Calculated properties

formula	space group	case	method	remark	result
amorphous InGaZnO4 with a surface OH density of 6.9 nm⁻²	-	band of the bend of OH bonded to two Zn (the lower in wavenumber of 2 such; one mode per cell) at the reacting site after the step O-H* + MoO2Cl2 → O-MoO2Cl* + HCl, 1.2 nm² cell	r²SCAN+rVV10	such values missed their lab check in r2SCAN+rVV10; one small patch, and a learned potential made the glass; the product may have lower forms	ν̃_harm 616 cm⁻¹; harmonic wavenumber ν̃ of the deuterated analogue (D instead of H) 453 cm⁻¹
fluorinated monoclinic ZrO2(-111), with 18.0 F per nm²	-	reaction Zr* + 4 F* + HCOOH(g) → Zr vacancy + ZrF3(HCOO)(g) + HF(g) at a top Zr atom (originally bonded to 6 F; already out on the surface, 6.4 Å from its lattice site), in a rebuilt form of the surface, 1.33 nm² cell	ωB97M-V//r²SCAN+rVV10	r2SCAN+rVV10 missed its lab check on which materials etch; the surface has many rebuilt forms, and lower ones may exist; the surface is metastable, as it has a lower form	net reaction energy per atom removed 2.74 eV
the product complex of the gas-phase ligand exchange PtF6 + SiCl4 → PtClF5 + SiCl3F	-	triplet	ωB97X-D3(BJ)	-	Si–F distance (bond formed in the reaction) 1.57 Å; Mayer bond order of the Si–F bond formed in the reaction 1.22
reaction [Au(CH3N5)(OH)(H2O)2]²⁺ ⇌ [Au(CH3N5)(OH)2(H2O)]⁺ + H⁺ in aqueous solution	-	ligand, in any protonation state: 5-aminotetrazolate	r²SCAN-D4/SMD//B3LYP-D4 with 12 explicit outer waters	the same calculation in ωB97M-V/SMD missed its lab check; the method's mean absolute error on like measurements is 2.6 log units	pKa (25 °C) -1.9
hexagonal La2O3	P-3m1	Y_{La}-Y_{La} associate, charge -1, spin 1/2, about C1 symmetry, nucleus: La with 7 O at 2.35 to 2.89 Å, with the most spin	HSE06 hybrid DFT	the defect's images may have set the spin's place	Voronoi atomic spin population ρ 0.103 electrons; PAW-sphere s spin population of the atom 0.001 electrons; atomic p spin population ρ_p (PAW sphere) 0.004 electrons; d-orbital spin population in the atom's PAW sphere 0.045 electrons; N_f↑ − N_f↓ in the atom's PAW sphere 0.011 electrons
N(CH3)2–NiSi(010) adsorption system (nickel/silicon surface termination, Miller indices in the b < a < c setting)	-	-	rev-vdW-DF2	-	shortest adsorbate-to-substrate N–Si bond distance 1.99 Å; d_max(C-H) within the adsorbate 1.11 Å; d_max(C-N) within the adsorbate 1.49 Å
aminated monoclinic HfO2(001) with 3.8 bridging NH2 and 3.8 bridging OH per nm²	-	band of the Hf-O stretch of O bonded to Hf and Mo (mixed with the skeletal bend at Mo bonded to Cl, N and four O; the lower in wavenumber of 2 such; one mode per cell) at the reacting site after the step N-H* + MoO2Cl2 → N-MoO2Cl* + HCl, 1.1 nm² cell	DFT (PBEsol)	not checked against measurements; the product may have lower forms; less sure, as it couples to atoms that were held; rough, from few k-points	in-plane IR intensity per cell (x + y) 30 km/mol
the reaction Rh(Me-amd)(CO)2* → Rh(Me-amd)(CO)* + CO* on Rh(111) precovered with 6.4 CH3 per nm²	-	1.57 nm² cell, Me-amd: N,N'-dimethylacetamidinate	harmonic transition-state theory on RPBE//rev-vdW-DF2	the saddle has no imaginary mode on a rigid slab; may be too fast, as any rise to the separated fragments isn't counted	lg(k_fwd/s⁻¹) at 200 °C 11.5; lg(k_fwd/s⁻¹) at 300 °C 11.8; lg(k_fwd/s⁻¹) at 400 °C 12.0
hexagonal Ru	P63/mmc	solute Sc atoms	r2SCAN meta-GGA	this method missed its lab check on differences between solutes	equilibrium activation enthalpy of vacancy-assisted diffusion, with its most stable site as the zero of energy 4.70 eV
diffusion of the pair of substitutional Mn and a vacancy on Al sites along the Σ3 (111)[1-10] symmetric tilt grain boundary in CsCl-type IrAl	-	-	RPBE	not checked against measurements	segregation energy of the defect from the IrAl lattice interior (negative = trapped at the boundary) 1.65 eV
tungsten in place of an copper atom in amorphous Cu50Zr50	-	mean over sites	r2SCAN meta-GGA	not checked against measurements; a learned potential made the glass	substitutional formation energy referenced to bulk W and bulk Cu 1.26 eV
short-circuited Pt(001)/BaTiO3(001)/Pt(001) capacitor with a tetragonal P4mm film	-	17 cation planes thick, ending in TiO2, fcc Pt strained to fit the film, abrupt single-domain model, with Al in place of all the outermost cations at its top interface, polarized toward the top interface, reached by spontaneous reversal from the opposite polarity	PBEsol with a finer k-mesh on r²SCAN+rVV10 geometries	the same calculation in HSE06 missed its lab check; carriers spilled into the film in r2SCAN+rVV10, so barriers and fields reflect a pinned band edge, not the interface	Φ_n (P pointing away from the interface) 0.22 eV; electron SBH at the interface on the head side of the polarization vector -0.13 eV; Φ_p (P pointing away from the interface) 1.59 eV; hole Schottky barrier height with polarization pointing toward the interface 1.94 eV
gaseous SbMe2(NEtMe)	-	name: (ethylmethylamido)dimethylantimony	G0W0@ωB97X-D3(BJ)//ωB97X-D3(BJ)	not checked against measurements	ionization energy of occupied level 2, counted from the highest, degenerate levels grouped 8.7 eV; ionization energy of occupied level 3, counted from the highest, degenerate levels grouped 10.7 eV; ionization energy of occupied level 4, counted from the highest, degenerate levels grouped 11.1 eV; ionization energy of occupied level 5, counted from the highest, degenerate levels grouped 12.3 eV; ionization energy of occupied level 6, counted from the highest, degenerate levels grouped 13.0 eV; ionization energy of occupied level 7, counted from the highest, degenerate levels grouped 13.7 eV
non-crystalline In–Ga–Zn oxide with [In]:[Ga]:[Zn] = 2:1:3	-	O atom (bonded to 1 In and 3 Zn; 2.16 Å from the defect) at an O vacancy with one H 2.6 Å away (charge -1; as H on metal; the missing O was bonded to 3 In and 1 Zn; the metals nearest to the vacant site are In at 1.8 Å, Zn at 2.3 Å, In at 2.3 Å, In at 2.6 Å and Zn at 2.8 Å)	LAK on r²SCAN geometries	such values missed their lab check; a learned potential made the glass; it may ionize in a larger cell; metals trap two of the electrons, and in HSE06 such forms are almost never as stable as charge +1	¹⁷O QCC (C_Q) 1.60 MHz
NH2 adsorbed on the bare a-Al2O3 surface (a = amorphous)	-	coverage 0.90 per nm², intact	ωB97M-V//r²SCAN+rVV10	not checked against measurements; one small patch, and a learned potential made the glass	binding energy to the surface (negative if bound) -1.41 eV
diamond-cubic Ge	Fd-3m	Mo on Ge's site, at the measured lattice, charge 0, spin 1, about Td symmetry, nucleus: Ge with 3 Ge at 2.45 Å and 1 Mo at 2.49 Å, 2.49 Å from the atom with the most spin, mean of 4 alike	HSE06 hybrid DFT	the isotropic part lacks core polarization	isotropic component of the germanium-73 hyperfine tensor 18.1 MHz; ⁷³Ge anisotropic hf coupling A_aniso (A∥ = A_iso + 2A_aniso) 1.20 MHz